First-principles data

tetragonal KBa2Cr2F11 (I4/mmm, no. 139) by r²SCAN+U shifted to the HSE06 gap => photon energy hν at the 1 per micron onset of direct absorption 6.87 eV, theoretical E_onset − Eg 1.00 eV, photon energy hν at the 10 per micron onset of direct absorption 6.91 eV, direct contribution to the absorption coefficient at 589 nm 0.00 per μm, maximum theoretical PV efficiency for a 0.5-micrometer-thick absorber (direct absorption only) 0.0 %
monoclinic Ba2Ge2Si (C2/m, no. 12) by r²SCAN => barium 5p occupation number per atom 6.0, barycentre of the filled part of the Ba 5p band referenced to the Fermi energy -13.79 eV, germanium 4s occupation number per atom 1.6, barycentre of the filled part of the Ge 4s band referenced to the Fermi energy -8.20 eV, germanium 4p occupation number per atom 3.4, barycentre of the filled part of the Ge 4p band referenced to the Fermi energy -2.21 eV